[r2SCAN+rVV10] •Si≡Si3 defect near the HfSiO4/Si(001) interface, 0.5 Å into the Si from interface 2, the lower (001) face of Si against HfSiO4, total charge 0, reaction: Si• + HF → Si-F + H (remark: one path at one site in one model; not checked against measurements): E(separated products) − E(separated reactants) = 0.15 eV
[LC-ωPBE] Si dangling bond with two N and one O back bonds near the Si(001)/Si2N2O interface, 3.4 Å into the amorphous Si2N2O from interface 2, total charge 0, reaction: Si• + HF → Si-F + H (remark: one path at one site in one model; an end point may not be fully relaxed; not checked against measurements): E(separated products) − E(separated reactants) = -0.02 eV
[LC-ωPBE] an N dangling bond (backed by two Si and one Ga) near the interface of Si3N4 on the polar faces of Al0.25Ga0.75N, 1.1 Å into the amorphous Si3N4 from interface 1, the metal face, (0001), of Al0.25Ga0.75N against Si3N4, total charge 0, reaction: N• + H2 → N-H + H (remark: one path at one site in one model; not checked against measurements): E(separated products) − E(separated reactants) = 0.13 eV
[r²SCAN] unsaturated bond on a Si atom bonded to three O atoms, close to the interface of SiO2 on Si0.75Ge0.25(001) strained to match Si, 3.6 Å into the amorphous SiO2 from interface 2, total charge 0, reaction: Si• + HF → Si-F + H (remark: one path at one site in one model; not checked against measurements): E(separated products) − E(separated reactants) = -1.05 eV
[r2SCAN+rVV10] a Ga dangling bond (backed by three N) near the interface of SiO2 on the polar faces of Al0.25Ga0.75N, 0.6 Å into the Al0.25Ga0.75N from interface 1, the metal face, (0001), of Al0.25Ga0.75N against SiO2, total charge 0, reaction: Ga-H + HF → Ga-F + H2 (remark: one path at one site in one model; may include a change elsewhere in the stack; not checked against measurements): E(separated products) − E(separated reactants) = -0.85 eV
[HISS] Ga3≡N• dangling bond near the Al2O3/GaN(0001) interface, 1.1 Å into the GaN from interface 2, the N face, (000-1), of GaN against Al2O3, total charge 0, reaction: N• + H2 → N-H + H (remark: one path at one site in one model; the dangling bond's spin starts on another atom; not checked against measurements): E(separated products) − E(separated reactants) = -0.31 eV
[HSE06] a Si dangling bond (backed by two Si and one Ge) near the interface of HfO2/SiO2 on Si0.75Ge0.25(001) strained to Si, 0.4 Å into the Si0.75Ge0.25 from interface 1, the upper (001) face of Si0.75Ge0.25 against SiO2, total charge 0, reaction: Si• + HCl → Si-Cl + H (remark: one path at one site in one model; an end point may not be fully relaxed; not checked against measurements): E(separated products) − E(separated reactants) = 0.51 eV
[RPBE] Si dangling bond with two N and one O back bonds near the Si(001)/Si4O5N2 interface, 1.9 Å into the amorphous Si4O5N2 from interface 1, total charge 0, reaction: Si• + HF → Si-F + H (remark: one path at one site in one model; the bonds that change differ from those named; may include a change elsewhere in the stack; not checked against measurements): E(separated products) − E(separated reactants) = -0.32 eV
[LC-ωPBE] •Ge≡Ge3 defect near the GeO2/Ge(001) interface, 1.5 Å into the Ge from interface 2, total charge 0, reaction: Ge• + H2 → Ge-H + H (remark: one path at one site in one model; not checked against measurements): E(separated products) − E(separated reactants) = 1.22 eV